First-principles data

* Ba2SrZr2SnO9 (P3m1, No. 156), external pressure of 4 GPa: GGA-PBE volume 14.4 Å³/atom
* ordered SnS0.5Se0.5 (Pmm2, No. 25): GGA-PBE volume 26.8 Å³/atom
* Cd2LiGe (F-43m, No. 216): GGA-PBE lowest optical phonon at the zone centre (negative if imaginary) 90.77 cm⁻¹
* Au2ZnO4 (I4_1/amd, No. 141): GGA-PBE (remark: doubtful: it includes the strain energy of another functional's geometry) formation energy -0.43 eV/atom
* Fe3Co3Ga2C (P4mm), -0.5% biaxial strain in the (001) plane: PET-OMat-S (machine-learned potential) volume 11.1 Å³/atom
* MoSeTe (P-6m2), +2% biaxial strain in the (0001) plane: PBE+D3(BJ) volume 22.5 Å³/atom
* NbRh (Pmma, No. 51), uniaxial strain ∥ [010]: +1%: SCAN density of states within about 0.2 eV of the Fermi level 0.936 states/eV per atom, mean Fermi velocity 4.108 10⁵ m/s
* Ge2V2Te5 (P-3m1, No. 164), at the lattice parameters of Ge2Sb2Te5: LDA net magnetic moment 0.45 μB/atom
* cinnabar-type HgTe: GGA-PBEsol (remark: doubtful) density of states within about 0.2 eV of the Fermi level 0.502 states/eV per atom
* 4H diamond (C) (P6_3/mmc, No. 194), uniaxial strain ∥ [0001]: -0.8%: Tersoff (force field) energy relative to the unstrained cell 1.491 meV/atom, uniaxial stress, positive in tension -10.63 GPa
* CdMn3Se4 (P3m1, No. 156), biaxial ε∥ = +2.4%, (0001) plane: GGA-PBE strain normal to the (0001) plane -2.520 %
* ordered Sr0.5Ca0.5Pd2As2 (C2/m, No. 12): GGA-PBE volume 20.3 Å³/atom
* Ti3Nb2N5 (R-3m, No. 166), at the lattice parameters of Hf3Nb2N5: r²SCAN density of states within about 0.2 eV of the Fermi level 0.465 states/eV per atom
* Cd7S3Se2Te2 (Imm2), +1% biaxial strain in the (010) plane: GGA-PBE mean electron effective mass 0.06 m_e
* ScB3N4 (Imm2): rVV10 formation energy -0.54 eV/atom
* β-Na3SbS4, uniaxial strain ∥ [111]: +1%: HSE06@PBE calculated band gap 2.98 eV